With PBEsol, we obtain for the neutral v_As defect in tetragonal Pt5TlAs [P4/mmm] (28-atom supercell, elemental reference states) a ΔEf of 3.17 eV.

With r2SCAN+D3(BJ)-ATM, we obtain for a neutral Sc vacancy in a sheet of ScSeCl (36-atom cell, from the pure elements) (remark: doubtful: it includes the strain energy of another functional's geometry) a ΔEf of 7.95 eV.

With PET-OMat-S (machine-learned potential), we obtain for the neutral Ni_Pd defect in tetragonal IrPdNi2Si2 [P4mm] (24-atom supercell, elemental reference states) a ΔEf of 0.50 eV.

With HSE06, we obtain for the neutral v_Ni defect in tetragonal HfTiMoNi [P4mm] (32-atom supercell, elemental reference states) (remark: doubtful: it includes the strain energy of another functional's geometry) a ΔEf of 1.94 eV.

Calculations on the neutral v_Cu defect in tetragonal Ir2CuZn [P4mm] (32-atom supercell, elemental reference states) with PBEsol yield a ΔEf of 1.20 eV.

Calculations on the neutral v_Ge defect in rhombohedral NaGeCl3 [R3c] (30-atom supercell, elemental reference states) with SevenNet-l3i5 (machine-learned potential) yield a ΔEf of 1.24 eV.

Calculations on the neutral v_Mg defect in trigonal MgZn2S2Te [P3m1] (54-atom supercell, elemental reference states) with AM05 (remark: doubtful: it includes the strain energy of another functional's geometry) yield a ΔEf of 3.88 eV.

Calculations on the neutral v_S defect in rhombohedral Ti3CoS6 [R-3] (30-atom supercell, elemental reference states) with PBEsol yield a ΔEf of 2.89 eV.

With LDA, we obtain for the neutral Al_i defect in rhombohedral Zn13Al2 [R-3m] (aluminum-rich, 30 atoms/cell) (remark: doubtful: it includes the strain energy of another functional's geometry) a ΔEf of 0.28 eV.

Calculations on the neutral v_Zr defect in trigonal Zr3RhCu2Al3 [P31m] (27-atom supercell, elemental reference states) with AM05 (remark: doubtful: it includes the strain energy of another functional's geometry) yield a ΔEf of 3.97 eV.

With HSE06, we obtain for the neutral v_Pt defect in cubic NbCo4Pt [F-43m] (24-atom supercell, elemental reference states) (remark: doubtful: it includes the strain energy of another functional's geometry) a ΔEf of 3.00 eV.

Calculations on the neutral Ru_Ti defect in tetragonal Ba2TiRuO6 [P4/mmm] (40-atom supercell, elemental reference states) with PBEsol (remark: doubtful) yield a ΔEf of 6.93 eV.